[r2SCAN] SrCu2SiS4 (I-42m, tetragonal), biaxially strained by +1.2% in the (001) plane: out-of-plane strain normal to (001) = -2.138 %
[r2SCAN] Ga2AlP3 (I-4m2, tetragonal), biaxially strained by +0.75% in the (001) plane: out-of-plane strain normal to (001) = -0.658 %
[r2SCAN] TaNbCo2Si2 (P-4m2, tetragonal), biaxially strained by -0.75% in the (001) plane: out-of-plane strain normal to (001) = 0.540 %
[r2SCAN] SiGeO4 (Cc), -0.8% biaxial strain in the (001) plane: out-of-plane strain normal to (001) = 0.216 %
[r2SCAN] powellite (CaMoO4), biaxially strained by -2% in the (001) plane: out-of-plane strain normal to (001) = 1.616 %
[r2SCAN] InAl2N3 (I-4m2, tetragonal), biaxially strained by +1% in the (001) plane: out-of-plane strain normal to (001) = -1.219 %
[HSE06] Ba2HfS2Se2 (I4/mmm, tetragonal), biaxially strained by +1.2% in the (001) plane: out-of-plane strain normal to (001) = -0.635 %
[r2SCAN] AgCu8 (I4/mmm, tetragonal), biaxially strained by +1.6% in the (001) plane: out-of-plane strain normal to (001) = -2.454 %
[r2SCAN] Y2ScInN4 (P4/mmm, tetragonal), biaxially strained by -1.5% in the (001) plane: out-of-plane strain normal to (001) = 0.926 %
[PBEsol] GaAl2PAs2 (I-4m2, tetragonal), biaxially strained by +1.2% in the (001) plane: out-of-plane strain normal to (001) = -1.214 %
[r2SCAN] InAl4Sb5 (I-4m2, tetragonal), biaxially strained by -0.8% in the (001) plane: out-of-plane strain normal to (001) = 0.771 %
[r2SCAN] IrPtSn4 (P4/mmm, tetragonal), biaxially strained by +1.6% in the (001) plane: out-of-plane strain normal to (001) = -1.596 %
[HSE06] SrLi2SiTe4 (I-42m), +2.4% biaxial strain in the (001) plane: out-of-plane strain normal to (001) = -2.487 %
[r2SCAN] BeCdSe2 (P-4m2, tetragonal), biaxially strained by +0.5% in the (001) plane: out-of-plane strain normal to (001) = -0.518 %
[r2SCAN] rutile HfO2, biaxially strained by -1% in the (001) plane: out-of-plane strain normal to (001) = 0.650 %
[r2SCAN] BeO (I4/m, tetragonal), biaxially strained by +1.5% in the (001) plane: out-of-plane strain normal to (001) = -0.754 %